Task: estimate the r2SCAN+rVV10 result for Sb2 Se1 Sn1 Y4 (P2/m).
Answer: real permittivity ε′ at 633 nm 6.9 and Im(ε) at 633 nm 11

Task: estimate the r2SCAN+U result for Ca1 Cu1 O4 Pt1 (Imma).
Answer: atomic volume 13 Å3/atom

Q: What does DFT (r2SCAN) give for YMg3Pd12 (P4/mmm)?
A: The 4d-projected electron count per Y site in the occupied bands is 2.0, the centre of gravity of the occupied Y 4d states with respect to the Fermi energy is -2.83 eV, the 4d-projected electron count per Pd site in the occupied bands is 9.4 and the centre of gravity of the occupied Pd 4d states with respect to the Fermi energy is -2.55 eV.

Task: estimate the r2SCAN+rVV10 result for C₈H₇O₂RbTe (P2₁/c).
Answer: C46 1.6 GPa